Calculated properties

Crystal, Space group, Method, Remark, Energy of mixing from Nb2WSe6 and Nb2WS6 in the C2/m structure [meV/atom]
Nb2WSe2S4, "Cm, no. 8", r2SCAN, doubtful: it includes the strain energy of another functional's geometry, 4.121